Calculated properties

Crystal & Symmetry & System & Functional & Remark & Result \\
\hline
h-boron nitride & P63/mmc & defect pair of H in an interstitial position and an O substitutional on N (H_i–O_N), at the measured lattice, charge 0, atom: B with 1 H at 1.19 Å, 2 N at 1.49 Å and 1 O at 1.72 Å, 1.2 Å from the defect & PBEsol ΔSCF on r2SCAN geometries & such values missed their lab check, which had only other elements & B 1s core-electron binding energy shift (ΔCEBE) relative to the pristine lattice -0.24 eV \\
fluorinated wurtzite ZnO(10-10), with 11.9 F per nm² & - & B atom (in B2H6; bonded to 3 H, and to O of the surface) of reacted B2H6 (rearranged), coverage 0.75 per nm² & r2SCAN ΔSCF on r2SCAN+rVV10 geometries & not checked against measurements; the surface is metastable, as it has a lower form; other products may be lower & ΔBE(B 1s) vs. B bonded to 4 H and B in B2H6(g) -0.14 eV; initial-state B 1s CLS vs. B with 4 H and one B as nearest neighbors in B2H6 vapor 1.82 eV; final-state contribution to the B 1s core-level shift relative to B bonded to 4 H and B in gas-phase B2H6 -1.96 eV \\
MgO & Fm-3m & B on Mg's site next to N on O's site, charge 0, atom: B with 1 N at 1.41 Å, 2 O at 1.47 Å and 3 Mg at 2.35 to 2.45 Å, part of the defect & PBEsol ΔSCF on r2SCAN geometries & such values missed their lab check, which had only other elements & B 1s core-level binding energy shift relative to substitutional B on the Mg site in charge state +1 -1.82 eV \\
bare (100) face of TiN & - & B atom (bonded to 3 H, and to N and 2 Ti of the surface) of intact adsorbed BH3, coverage 0.86 × 10¹⁴ cm⁻² & r2SCAN ΔSCF on r2SCAN+rVV10 geometries & not checked against measurements & E_B(B 1s) + Φ(adsorbate-free surface) − E_B(B 1s of B bonded to 3 H in gas-phase BH3) -5.10 eV; B 1s binding-energy shift excluding final-state relaxation, with the pre-adsorption surface work function added (reference: B bonded to 3 H in gas-phase BH3) -0.98 eV; final-state (FS) term of the B 1s CLS (ref. B bound to 3 H in BH3 gas, adsorbate-free surface WF added) -4.12 eV \\